ordered Cd0.5Hg0.5S0.5Te0.5 (P3m1), +0.5% uniaxial strain parallel to [0001] by GGA-PBE => mean transverse strain -0.145 %
Sr2H3I (P-3m1) by GGA-PBE => static permittivity 13
rock salt NaCl by PBE0 => computed band gap 7.1 eV; vs lab value: band gap 8.77 eV (direct)
ordered MnSe0.5Te0.5, 2D sheet by AM05 (remark: not the ground state) => computed band gap 0.0 eV